Computed values

Compound & Space group & System & Functional & Remark & Result \\
\hline
orthorhombic VLi₂NaS₂Se₂ & #35 & - & r2SCAN+D3(BJ)-ATM & - & average high-frequency dielectric constant 3.050; directionally averaged long-wavelength refractive index 1.746 \\
TiGaAs & P4/nmm & - & PBEsol & - & N(E) within ~0.2 eV of EF 0.651 states/eV per atom; free-carrier plasma energy averaged over all directions 5.154 eV; basal-plane Drude plasma energy ħω_p 5.360 eV; unscreened plasma frequency along c 4.714 eV; bulk resistivity × MFP, directional mean 9.691 10⁻¹⁶ Ω m²; basal-plane ρλ 9.220 10⁻¹⁶ Ω m² \\
MgPtCu4 & F-43m & - & EAM (force field) & - & wavenumber of the lowest-lying optical phonon at the Brillouin zone centre (negative if imaginary) 67.85 cm⁻¹ \\
monoclinic ordered Na₁.₇₅Li₀.₂₅S & #6 & - & PBEsol & - & average high-frequency dielectric constant 4.006; directionally averaged long-wavelength refractive index 2.001 \\
triclinic ordered CaSi₁.₅Ge₀.₅O₅ & #2 & - & PBEsol & - & average high-frequency dielectric constant 3.430; directionally averaged long-wavelength refractive index 1.852 \\
beta-ZrBaP₂O₈ & - & - & LDA+U & - & calculated lowest direct bandgap 3.878 eV \\
trigonal SnTiZrSe₆ & #156 & - & r2SCAN+D3(BJ) & - & V/N 25 Å³ per atom \\
orthorhombic Ta₂ZrNbSi₂ & #42 & same cell size and shape as HfZrTa₂Si₂ & LDA & - & calculated energy band gap 0.0 eV \\
tetragonal Al₂CoFe₅V₄ & #139 & - & PBEsol & - & enthalpy of formation -0.3 eV/atom \\
tetragonal Pd₅MgSe & #123 & - & optB86b-vdW & - & N(E) within ~0.2 eV of EF 0.306 states/eV per atom \\
triclinic ordered AgTe₀.₂₅S₁.₇₅ & #1 & (001) plane strained biaxially by +2.4% & PBEsol & doubtful & static dielectric constant 15 \\
orthorhombic ordered In₀.₅Al₀.₅P₀.₅Sb₀.₅ & #25 & same cell size and shape as InAlAsSb & PBEsol & without LO-TO splitting & top zone-centre optical mode 354 cm⁻¹ \\
tetragonal ordered Mg₀.₅Cd₀.₅Se & #115 & (100) plane strained biaxially by +0.75% & HISS & - & calculated lowest direct bandgap 2.671 eV \\
triclinic ordered Al₁.₂₅Ga₀.₇₅O₃ & #1 & - & r2SCAN & - & highest Gamma-point phonon wavenumber of the calculated cell 785.2 cm⁻¹; enthalpy of mixing ΔH_mix from the Pbcn end members Ga₂O₃ and Al₂O₃ 1.828 meV per atom \\
monoclinic Zn₃Mg₃GeO₈ & #12 & - & PBEsol & - & Voigt–Reuss–Hill shear modulus 81.10 GPa; Hill-averaged Young's modulus 206.9 GPa; highest Gamma-point phonon wavenumber of the calculated cell 592.4 cm⁻¹; enthalpy of mixing ΔH_mix from the Fm-3m end members Mg₆GeO₈ and Zn₆GeO₈ -4.635 meV per atom; Poisson's ratio νH in the Hill approximation 0.275; longitudinal acoustic velocity (polycrystalline average) 7.117 km/s \\
tetragonal Mg₄CsPAs₂ & #123 & 3 GPa & HISS & - & calculated lowest direct bandgap 1.965 eV \\
Hf2N & R-3m & - & PET-OMAD-S (machine-learned potential) & - & V/N 15 Å³ per atom \\
monoclinic Cu₂SiS₃ & - & - & r2SCAN & - & enthalpy of formation -0.6 eV/atom \\
rhombohedral YCsSe₂ & #166 & same cell size and shape as CsLaSe₂ & HSE06 & - & calculated energy band gap 3.0 eV \\
orthorhombic ordered Ga₀.₆In₀.₄P₀.₈Sb₀.₂ & #44 & same cell size and shape as Ga₃In₂As₄Sb & PBEsol & - & calculated energy band gap 0.0 eV \\
cubic Zr₂Lu₂S₇ & #227 & - & HSE06 & - & enthalpy of formation -1.8 eV/atom \\
hexagonal Ni₂Cr & #194 & - & r2SCAN & doubtful; without LO-TO splitting & top zone-centre optical mode 300 cm⁻¹ \\
cubic Ag₂ScY & #225 & - & PET-OMat-S (machine-learned potential) & - & wavenumber of the lowest-lying optical phonon at the Brillouin zone centre (negative if imaginary) 64.16 cm⁻¹ \\
cubic gallium vanadate (GaVO₄) & #216 & - & PBEsol+U & - & Voigt–Reuss–Hill shear modulus 15.47 GPa; Hill-averaged Young's modulus 43.94 GPa; second-order elastic constant C11 104.4 GPa; second-order elastic constant C12 85.81 GPa; second-order elastic constant C44 21.78 GPa \\